Computed values

1. HfIrCu4 in F-43m, Pd substituting for Ir, 1 in 4: DFT (PBEsol) density of electronic states g(E) within roughly 0.4 eV on either side of the Fermi level 0.563 states/eV per atom
2. WIr2Al in P4/mmm: DFT (PBEsol) cell volume per atom 14 Å³/atom
3. potassium silver chloride (K$_4$AgCl$_5$) in I4, (110) face, d$_{slab}$ = 13.5 Å: DFT (LDA) VBM depth below vacuum 4.8 eV
4. hafnium tantalum molybdenum carbide (HfTa$_2$MoC$_3$) in R3m: OFR2 density of electronic states g(E) within roughly 0.4 eV on either side of the Fermi level 0.292 states/eV per atom
5. ordered Zr$_{0.5}$Ti$_{0.5}$Fe in P4/mmm: PET-OMat-S (machine-learned potential) cell volume per atom 14 Å³/atom
6. InGa$_4$BP$_6$ in P3m1, Ge at the P position ($\mathrm{Ge_{P}}$) (site 5 of 6), 1/24 substitution: hybrid DFT (HSE06) calculated ε(lowest unoccupied) − ε(highest occupied) 0.000 eV
7. Co3Ni2Si10 in I4/mmm, Zn substituting for Si (site 1 of 3), 5% Zn: DFT (r2SCAN) density of electronic states g(E) within roughly 0.4 eV on either side of the Fermi level 0.260 states/eV per atom
8. cesium technetium bromide (Cs$_2$TcBr$_6$) in Fm-3m, (110) face, d$_{slab}$ = 14.8 Å: DFT (r2SCAN) surface energy 0.1 J/m²
9. CrSeBr in P3m1: r2SCAN+rVV10 maximum atom-resolved spin moment 3.073 Bohr magnetons
10. tetradymite-type Bi$_2$Te$_2$Se in R-3m, Sb at the Bi position ($\mathrm{Sb_{Bi}}$), 1/14 substitution: r2SCAN+D3(BJ) substitution energy 0.4 eV
11. tetragonal HfO6Pb2Ru in I4/m, no. 87, neutral v_O (site 2 of 2), 30-atom simulation cell, with respect to the elemental phases: DFT (r2SCAN) ΔE$_f$ 4.1 eV
12. (110) intermetallic Ni$_2$AgCuIn$_8$ surface in P422, d$_{slab}$ = 13.9 Å: HISS E$_{vac}$ − E$_F$ 4.6 eV
13. CaCl2 in P42/mnm, (101) surface, 3.5 Å film: vdW-DF EA 2.3 eV
14. SrAl2H2, (11-20) film, about 14 Å thick, with Cl for the outermost H: DFT (LDA) E$_{vac}$ − E$_F$ 4.5 eV
15. Sc5SbSe4 in Immm: BEEF-vdW density of electronic states g(E) within roughly 0.2 eV on either side of the Fermi level 0.606 states/eV per atom
16. intermetallic HfRh$_4$Ga$_3$ in P4/mmm, neutral Ga vacancy ($\mathrm{V_{Ga}}$) (site 3 of 3), 32 atoms per supercell, pure elements as reference: PET-MAD-S 1.6 (machine-learned potential) ΔE$_f$ 1.7 eV
17. ZnSnSb2 in I-42d: DFT (LDA) E$_f$ 0.0 eV atom⁻¹
18. Ir2Rh7 in P-31m, (11-20) surface, 9.3 Å film: hybrid DFT (HSE06) density of electronic states g(E) within roughly 0.2 eV on either side of the Fermi level 0.801 states/eV per atom
19. Zr$_5$N$_5$O$_2$ in C2/m, neutral Zr vacancy ($\mathrm{V_{Zr}}$) (next to 4 N and 2 O), simulation box of 36 atoms: DFT (PBEsol) (remark: doubtful: the average over energy may be far from the value at the Fermi level itself, and can even change the other way) density of electronic states g(E) within roughly 0.4 eV on either side of the Fermi level 0.150 states/eV per atom
20. GaAl$_2$BP$_4$ in Amm2: r2SCAN+rVV10 calculated max. energy gap near E$_F$ 1.131 eV, calculated ε(lowest unoccupied) − ε(highest occupied) 1.131 eV
21. MgSb$_2$P$_2$O$_{10}$ in P1, C at the P position ($\mathrm{C_{P}}$) (site 1 of 2), 1/6 substitution: HLE17 net magnetic moment of the simulation cell (spin only) 1.014 Bohr magnetons, maximum atom-resolved spin moment 0.264 Bohr magnetons
22. titanium selenide (Ti$_3$Se$_5$) in P-1, neutral Se vacancy ($\mathrm{V_{Se}}$) (site 4 of 5), simulation box of 32 atoms: GFN1-xTB (tight binding) density of electronic states g(E) within roughly 0.4 eV on either side of the Fermi level 2.582 states/eV per atom
23. Rb$_4$CuSi$_2$O$_7$ in P-1, neutral Rb self-interstitial ($\mathrm{Rb_{i}}$), simulation box of 28 atoms: DFT (r2SCAN) net magnetic moment of the simulation cell (spin only) 1 Bohr magnetons, maximum atom-resolved spin moment 0.613 Bohr magnetons
24. intermetallic Pt$_4$CuSn in C2/m: hybrid DFT (HSE06) density of electronic states g(E) within roughly 0.2 eV on either side of the Fermi level 0.339 states/eV per atom